At the HSE level, ordered Ge0.5Sn2.5C (P3m1, no. 156) (remark: without LO-TO splitting) shows a highest optical phonon frequency at Γ of 629 cm-1. According to PET-MAD-S 1.6 (machine-learned potential), Ti3W5 (Im-3m, no. 229) (remark: without LO-TO splitting) has a highest optical phonon frequency at Γ of 284 cm-1.